Calculated properties

[r²SCAN+rVV10] a-SiO2 (4.1 OH/nm²), etch step (*O)2Si(OH)2 + HCOOH(g) → (*O)Si(OCHO)(OH)2 + *OH (HCOOH breaking the Si-O back bond; once the site has reacted with 1 H2O), Si site with initial Si-O bond lengths of 1.61, 1.63, 1.63 and 1.63 Å, cleavage of the 1.63 Å bond, 1.45 nm² surface cell (remark: one patch of a glass that a learned potential made; one site of one small amorphous model; the surface is metastable, as it has a lower form; charges from the smooth valence density): sum of the Bader charges of the atoms from the gas phase at the TS = -0.10 e, Σq_Bader (gas-derived atoms, products adsorbed) = -0.11 e
[B3LYP-D4/C-PCM] Si–Sn bond oxidation in SiH3-SnH3 (SiGeSn cluster model) by aqueous H2O2, extra explicit H2O: 3, etchant: 1 mol/L, reaction type: multistep oxidation (remark: this method missed its lab check): free energy rise between the two structures that determine the ωB97M-V barrier (25 °C) = 100.8 kJ/mol
[B3LYP-D4/C-PCM] the first transition state in the aqueous cleavage of the Si-O bond of Si(OSiH3)F2-OSiH3 (a cluster model of SiO2) by F⁻ with NH4⁺, 3 further explicit waters, etchant at 1 mol/L, its parts already together, associative path; at this point: Si-F forms: Si–O(leaving group) distance = 1.611 Å, imaginary frequency magnitude = 167 cm⁻¹, length of the partially formed Si-F bond = 2.297 Å, ∠(forming bond, bond to LG) = 82 deg
[HSE06 + Boltzmann transport with a constant relaxation time] L10 PdZn (P4/mmm), r2SCAN structure (remark: the same calculation in r2SCAN missed its lab check on Hall coefficients for a constant mean free path; the mean Hall coefficient's sign depends on the scattering that is assumed; so anisotropic that a polycrystal's value can lie far from the mean): initial slope dρ_H/dB of the ordinary Hall resistivity for B ∥ a at 295 K (negative if electron-like) = -0.206 ×10⁻¹⁰ m³/C, low-field ordinary RH (295 K, H ∥ c) = 1.27 ×10⁻¹⁰ m³/C, direction-averaged initial slope dρ_H/dB of the ordinary Hall resistivity at 295 K (negative if electron-like) = 0.287 ×10⁻¹⁰ m³/C
[HSE06 on r²SCAN geometries] amorphous multicomponent oxide with In, Ga and Zn cations in a mole ratio of 1:1:4, O atom (neighbours Ga at 1.83 Å (which has 4 O), Zn at 1.95 Å (4 O), Zn at 2.11 Å (5 O); 2.41 Å from the defect) with the most spin in its sphere at interstitial H (charge 0; as H on metal; nearest metals Zn at 1.7 Å, Zn at 1.8 Å, Ga at 3.1 Å, Ga at 3.2 Å and Zn at 3.7 Å) (remark: a learned potential made the glass; the structure isn't a minimum in HSE06; this form is never the stable one in HSE06): ¹⁷O isotropic hfcc = -33.0 MHz, smallest-magnitude principal component of the oxygen-17 hyperfine interaction = 7.0 MHz, ¹⁷O hyperfine tensor eigenvalue of second-largest magnitude = 8.0 MHz, largest-magnitude principal component of the oxygen-17 hyperfine interaction = -113 MHz
[r²SCAN ΔSCF on r²SCAN+rVV10 geometries] bare Rh(111), C atom (in C6H18HfN3; bonded to 3 H and N; C-N 1.45 Å) of the adsorbed product of the step Hf(NMe2)4 → Hf(NMe2)3* + NMe2*, coverage 1.01 per nm² (remark: not checked against measurements; the product may have lower forms): C 1s XPS binding energy shift due to initial-state effects, relative to C attached to 3 H and N in TDMAH vapor, with the surface's pre-adsorption work function added = 1.50 eV
[PBEsol] LuIr3B2 (P6/mmm), r2SCAN structure: ρ₀λ product along a (constant mean free path approximation) = 25.6 ×10⁻¹⁶ Ω m², (ρ₀λ)_c, constant mean free path = 8.44 ×10⁻¹⁶ Ω m², product of bulk resistivity and electron mean free path ρ0λ (constant λ, conductivity averaged over directions) = 15.3 ×10⁻¹⁶ Ω m²
[rev-vdW-DF2//r²SCAN+rVV10] H2O2 adsorbed on hydroxylated wurtzite ZnO(10-10), with 3.0 terminal OH, 3.0 bridging OH and 3.0 H2O per nm², coverage 0.75 per nm², intact (remark: not checked against measurements): adsorption energy (negative if bound) = -0.81 eV